Calculated properties

rhombohedral Sb<sub>2</sub>Se<sub>3</sub> by r²SCAN+D3(BJ) -> formation energy -0.3 eV/atom; vs lab value: Sb2Se3 (Pnma): formation enthalpy -128.7 kJ/mol (298.15 K, weighted average of two determinations, calorimetry)
IrCu (R-3m, No. 166) by BLYP (remark: doubtful: it includes the strain energy of another functional's geometry) -> formation energy 0.1 eV/atom